Simulation summary

Within rev-vdW-DF2, an adlayer of atomic C on Mo/Si-terminated tetragonal MoSi2(110) (1.25 nm² cell) (remark: the surface itself rearranges; may be far too high, as forms that rebuild the surface were set aside) is found to have a work function (8.8 per nm²) of 5.12 eV and a mean Bader charge per adsorbate (8.8 per nm²) of -2.03 e. an adlayer of CH3 on Rh(111) (1.01 nm² cell) was studied in rev-vdW-DF2 (remark: at best metastable in rev-vdW-DF2; a forced packing, past saturation), where its work function (12.9 per nm²) equals 4.37 eV and its mean Bader charge per adsorbate (12.9 per nm²) equals -0.15 e. Within rev-vdW-DF2//r2SCAN+rVV10, initially bare Pd(111), after adsorbing 11.4 H per nm² (0.79 nm² cell) (remark: r2SCAN+rVV10 missed its lab check on level shifts; r2SCAN+rVV10's magnetism here may be an artefact) is found to have a work function of 5.59 eV and a change in work function from the unmodified surface of 0.09 eV. pseudomorphic copper on a bare TaC (100) surface (θ = 1 ML) was studied in r2SCAN+rVV10, where its work function equals 4.59 eV, its shortest distance from the first layer to substrate C equals 1.90 Å, its Bader charge per atom of the first layer equals 0.02 e, its magnitude of the top layer's Hirshfeld spin moment per atom equals 0.00 μB and its top layer's d-band centre relative to the Fermi level equals -2.66 eV. Within DFT-r2SCAN, a free-standing 2.28 nm thick (001) film of TaP [I41md] (16 atomic layers thick, inequivalent surfaces, Ta termination on top) (remark: this method missed its lab check on elements' work functions; magnetic here, unlike the bulk, perhaps spuriously) is found to have a work function (mean of the top and bottom faces) of 4.76 eV. A free-standing 0.99 nm thick (110) film of CuAl2 [I4/mcm] (9 atomic layers, both faces Al-terminated and cut 1.35 Å above the next Al layer, with 4.9 O atoms/nm² adsorbed in an ordered layer on the top face) was studied in PBEsol on rescaled r2SCAN geometries (remark: this method missed its lab check on elements' work functions), where its work function (mean of the top and bottom faces) equals 4.91 eV. Within rev-vdW-DF2, C6H6-covered Al-terminated γ-TiAl(110) (supercell area of 1.83 nm²) (remark: at best metastable in rev-vdW-DF2; a forced packing, past saturation; the program warned about an electronic state) is found to have a work function (4.4 per nm²) of 4.18 eV and a mean Bader charge per adsorbate (4.4 per nm²) of -1.32 e. bare cubic TaN(100) (0.77 nm² supercell) was studied in rev-vdW-DF2//r2SCAN+rVV10, where its work function equals 3.52 eV. A free-standing 1.2 nm thick (110) film of AlCo [Pm-3m] (slab of 6 atomic layers, ordered H adlayer (8.9 atoms/nm²) on the top surface) was studied in r2SCAN on rescaled PBEsol geometries (remark: this method missed its lab check on elements' work functions), where its work function (mean of the top and bottom faces) equals 4.78 eV. an adlayer of AlF on Mo(111) (1.2 nm² cell) was studied in rev-vdW-DF2, where its work function (0.8 per nm²) equals 4.44 eV, its mean Bader charge per adsorbate (0.8 per nm²) equals 0.06 e, its work function (3.3 per nm²) equals 4.85 eV, its mean Bader charge per adsorbate (3.3 per nm²) equals 0.13 e, its work function (5.8 per nm²) equals 5.32 eV and its mean Bader charge per adsorbate (5.8 per nm²) equals 0.32 e. Within r2SCAN+rVV10, pseudomorphic V on bare TaC(100) (1 monolayer) is found to have a work function of 3.80 eV, a shortest distance from the first layer to substrate C of 2.00 Å, a Bader charge per atom of the first layer of 0.46 e, a magnitude of the top layer's Hirshfeld spin moment per atom of 2.75 μB and a top layer's d-band centre relative to the Fermi level of 1.01 eV. Within r2SCAN+rVV10, pseudomorphic Ag on Pt(111) (2 monolayers) (remark: the slab's magnetism may be an artefact) is found to have a work function of 4.67 eV, a shortest distance from the first layer to substrate Pt of 2.85 Å, a Bader charge per atom of the first layer of 0.13 e, a magnitude of the top layer's Hirshfeld spin moment per atom of 0.00 μB and a top layer's d-band centre relative to the Fermi level of -4.54 eV. Within r2SCAN+rVV10, pseudomorphic Rh on Ni(110) (3 monolayers) is found to have a work function of 5.06 eV, a shortest distance from the first layer to substrate Ni of 2.52 Å, a Bader charge per atom of the first layer of -0.12 e, a magnitude of the top layer's Hirshfeld spin moment per atom of 0.11 μB and a top layer's d-band centre relative to the Fermi level of -1.88 eV. Within rev-vdW-DF2, an adlayer of TiCp on Si-terminated C54-TiSi2(111) (1.82 nm² cell) is found to have a work function (0.6 per nm²) of 4.40 eV, a mean Bader charge per adsorbate (0.6 per nm²) of 0.81 e, a work function (1.1 per nm²) of 4.25 eV, a mean Bader charge per adsorbate (1.1 per nm²) of 0.79 e, a work function (1.7 per nm²) of 4.16 eV and a mean Bader charge per adsorbate (1.7 per nm²) of 0.77 e. Zn on Ag(110) in pseudomorphic registry (θ = 1 ML) was studied in r2SCAN+rVV10, where its work function equals 4.22 eV, its shortest distance from the first layer to substrate Ag equals 2.63 Å, its Bader charge per atom of the first layer equals 0.21 e and its magnitude of the top layer's Hirshfeld spin moment per atom equals 0.00 μB. A free-standing 0.58 nm diameter [2-1-10] nanowire of Pd2Si [P-62m] (12 atoms per unit cell, composition Pd8Si4) was studied in PBEsol on rescaled r2SCAN geometries (remark: this method missed its lab check on elements' work functions; partly reconstructed from the ideal cut; counted from a Fermi level inside its gap), where its work function equals 4.54 eV. a β-Mo2N(001) slab with a layer of Br adatoms on its Mo/N-terminated surface (supercell area of 1.08 nm²) was studied in rev-vdW-DF2, where its work function (5.6 per nm²) equals 4.71 eV, its mean Bader charge per adsorbate (5.6 per nm²) equals -0.49 e, its work function (6.5 per nm²) equals 5.04 eV, its mean Bader charge per adsorbate (6.5 per nm²) equals -0.46 e, its work function (7.4 per nm²) equals 5.20 eV and its mean Bader charge per adsorbate (7.4 per nm²) equals -0.44 e. Within r2SCAN+rVV10, Ni on Ag(100) in pseudomorphic registry (θ = 1 ML) is found to have a work function of 4.50 eV, a shortest distance from the first layer to substrate Ag of 2.64 Å, a Bader charge per atom of the first layer of 0.10 e, a magnitude of the top layer's Hirshfeld spin moment per atom of 0.94 μB and a top layer's d-band centre relative to the Fermi level of -1.48 eV. Within r2SCAN+rVV10, pseudomorphic Al/c-TaN(100) with a clean substrate surface (θ = 1 ML) (remark: depends on the slab's thickness, as the crystal is unstable; a soft, vacancy-free slab, unlike the real crystal; the slab's layers can slide, which moves energies by 0.2 eV) is found to have a work function of 3.97 eV, a shortest distance from the first layer to substrate N of 2.04 Å, a Bader charge per atom of the first layer of 0.56 e and a magnitude of the top layer's Hirshfeld spin moment per atom of 0.00 μB. Within rev-vdW-DF2//r2SCAN+rVV10, the TiN(100) surface carrying 8.4 adsorbed hydrogen atoms per nm², with no adsorbates beforehand (0.71 nm² supercell) (remark: a rebuilt layer, which a real surface needn't reach) is found to have a work function of 3.67 eV and a change in work function from the unmodified surface of 0.48 eV. an adlayer of atomic N on Si-terminated CoSi2(111) (1.12 nm² cell) was studied in rev-vdW-DF2 (remark: the surface itself rearranges; lies above a mixture of thinner and denser layers in rev-vdW-DF2), where its work function (3.6 per nm²) equals 5.12 eV and its mean Bader charge per adsorbate (3.6 per nm²) equals -1.89 e. Within r2SCAN+rVV10, one Fe atom on a perfect, vacancy-free 1T-TiS2 ML sheet (freestanding) (adsorption site, 48-atom periodic sheet) is found to have a work function (on the atom's side) of 5.57 eV. Within r2SCAN+rVV10, a pseudomorphic Al film on monolayer MoS2 (θ = 3 ML) is found to have a work function of 4.60 eV, a shortest distance from the first layer to substrate S of 2.51 Å, a Bader charge per atom of the first layer of 0.24 e and a magnitude of the top layer's Hirshfeld spin moment per atom of 0.00 μB. Within RPBE on rescaled r2SCAN geometries, a free-standing 2.12 nm diameter [2-1-10] nanowire of Os [P63/mmc] (69 atoms per unit cell) (remark: this method missed its lab check on elements' work functions) is found to have a work function of 4.96 eV.